First-principles data

Q: What does DFT-HSE06 give for Au4Se4IBr3 (P1, #1) (remark: doubtful)?
A: The m_h* (harmonic average over directions) is 1.346 m₀.

Q: What does r2SCAN+D3(BJ) give for MgZnPt2O6 (R3, #146)?
A: The m_h* (harmonic average over directions) is 1.886 m₀, the Γ-point frequency of the computational cell's topmost phonon branch is 653.1 1/cm and the mixing enthalpy with respect to R3c MgPtO3 and R3c ZnPtO3 is 2.291 meV atom⁻¹.

Q: What does r2SCAN+D3(BJ)-ATM give for SnHfSi2O7 (C2, #5) (remark: doubtful)?
A: The m_h* (harmonic average over directions) is 1.906 m₀.

Q: What does optB86b-vdW give for ZrPtS3Se (Cm, #8) (remark: doubtful: the gap is so narrow that the bands may be inverted)?
A: The m_h* (harmonic average over directions) is 0.469 m₀.

Q: What does DFT-r2SCAN give for Cs2Al2As2S (C2/m)?
A: The m_h* (harmonic average over directions) is 0.534 m₀.

Q: What does r2SCAN+D3(BJ) give for CsRbAg2Te2 (P-3m1, #164)?
A: The m_h* (harmonic average over directions) is 0.188 m₀.

Task: estimate the PBEsol+U result for ZnIn2S2Se2 (C2).
Answer: m_h* (harmonic average over directions) 0.323 m₀

Q: What does DFT-HSE06 give for CsMgBeCl5 (P1, #1) (remark: doubtful)?
A: The m_h* (harmonic average over directions) is 3.356 m₀.

Q: What does r2SCAN+rVV10 give for Sn2PtSe6 (P-31m, #162)?
A: The m_h* (harmonic average over directions) is 0.377 m₀.

Task: estimate the DFT-PBEsol result for Ba3SrBi2In2S10 (Cm, #8).
Answer: m_h* (harmonic average over directions) 0.754 m₀, modulus of rigidity (Hill average) 22.79 GPa, isotropic Young's modulus in the Voigt–Reuss–Hill (VRH) scheme 58.36 GPa, Γ-point frequency of the computational cell's topmost phonon branch 336.8 1/cm, mixing enthalpy with respect to Cmc21 Ba2BiInS5 and Cmc21 Sr2BiInS5 0.406 meV atom⁻¹ and Poisson's ratio (Hill) 0.280

Q: What does DFT-r2SCAN give for Cs2AgBiBr6 (Fm-3m)?
A: The m_h* (harmonic average over directions) is 0.390 m₀.

Task: estimate the DFT-PBEsol result for Mg5SSe4 (Immm, #71).
Answer: m_h* (harmonic average over directions) 0.568 m₀, modulus of rigidity (Hill average) 45.99 GPa, isotropic Young's modulus in the Voigt–Reuss–Hill (VRH) scheme 112.3 GPa, Poisson's ratio (Hill) 0.221 and longitudinal acoustic velocity (polycrystalline average) 5.688 km s⁻¹

Task: estimate the DFT (LDA) result for Rb2NaIrCl6 (Fm-3m, #225).
Answer: m_h* (harmonic average over directions) 2.185 m₀

Task: estimate the DFT-r2SCAN result for K5CuO2Te (P4/mmm) (remark: doubtful).
Answer: m_h* (harmonic average over directions) 3.084 m₀

Task: estimate the DFT-PBEsol result for Li2AgPSe3S (Cm, #8).
Answer: m_h* (harmonic average over directions) 1.004 m₀, modulus of rigidity (Hill average) 10.90 GPa, isotropic Young's modulus in the Voigt–Reuss–Hill (VRH) scheme 29.65 GPa, Γ-point frequency of the computational cell's topmost phonon branch 501.9 1/cm, mixing enthalpy with respect to I-42m Li2AgPS4 and I-42m Li2AgPSe4 -0.111 meV atom⁻¹ and Poisson's ratio (Hill) 0.360

Q: What does DFT-r2SCAN give for Ca3VO4 (Cmmm, #65) (remark: not the ground state; doubtful)?
A: The m_h* (harmonic average over directions) is 7.108 m₀.

Task: estimate the DFT-r2SCAN result for YAgSSe (R-3m, #166).
Answer: m_h* (harmonic average over directions) 1.128 m₀ and energy relative to the P21 phase 38.10 meV atom⁻¹

Q: What does DFT-r2SCAN give for InBiTe2 (R3m)?
A: The m_h* (harmonic average over directions) is 0.244 m₀, the modulus of rigidity (Hill average) is 11.28 GPa, the isotropic Young's modulus in the Voigt–Reuss–Hill (VRH) scheme is 28.67 GPa, the elastic tensor component C11 is 45.15 GPa and the elastic tensor component C12 is 17.13 GPa.

Q: What does DFT-r2SCAN give for MgCuInTe3 (Cm, #8) (remark: doubtful)?
A: The m_h* (harmonic average over directions) is 0.303 m₀.

Q: What does rVV10 give for Hf2TiS5Se (Cm, #8)?
A: The m_h* (harmonic average over directions) is 0.633 m₀.

Task: estimate the DFT-r2SCAN result for CaHfSiO5 (C2/c, #15) (remark: doubtful).
Answer: m_h* (harmonic average over directions) 1.298 m₀

Q: What does MS1 give for CsRb2KH4 (P4/mmm, #123)?
A: The m_h* (harmonic average over directions) is 0.922 m₀.

Task: estimate the MS2 result for K2Cs2SSe (P4mm) (remark: doubtful).
Answer: m_h* (harmonic average over directions) 2.196 m₀

Q: What does DFT-r2SCAN give for MgCdHg2Se4 (I-42m)?
A: The m_h* (harmonic average over directions) is 0.191 m₀.

Q: What does DFT-r2SCAN give for Mg2AuGaS4 (I-42m, #121)?
A: The m_h* (harmonic average over directions) is 1.871 m₀.

Task: estimate the DFT-PBEsol result for LiTaF6 (C2/m, #12) (remark: doubtful).
Answer: m_h* (harmonic average over directions) 4.056 m₀

Task: estimate the WC result for LaBiInS4Cl (Cm, #8) (remark: doubtful).
Answer: m_h* (harmonic average over directions) 1.326 m₀

Task: estimate the DFT-r2SCAN result for HgAl4As4S (R3m, #160).
Answer: m_h* (harmonic average over directions) 0.267 m₀

Task: estimate the LAK result for Sn2Sb2STe4 (P-3m1, #164).
Answer: m_h* (harmonic average over directions) 0.073 m₀

Q: What does PBEsol+D3 give for BeMgZn2S4 (P-42m, #111)?
A: The m_h* (harmonic average over directions) is 0.499 m₀.

Task: estimate the TPSS result for K2GeBr4 (C2/m, #12).
Answer: m_h* (harmonic average over directions) 1.108 m₀

Task: estimate the DFT-PBEsol result for PbGeTeO6 (P312, #149).
Answer: m_h* (harmonic average over directions) 0.652 m₀, modulus of rigidity (Hill average) 50.58 GPa, isotropic Young's modulus in the Voigt–Reuss–Hill (VRH) scheme 131.6 GPa, elastic tensor component C11 240.8 GPa and elastic tensor component C12 110.3 GPa